At the r2SCAN+D3(BJ) level, antiperovskite Ba₃SnO shows a theoretical energy gap of 0.00 eV.
At the vdW-DF level, NbSeS in P3̄m1 (2 + 2 superlattice) shows a theoretical energy gap of 0.00 eV.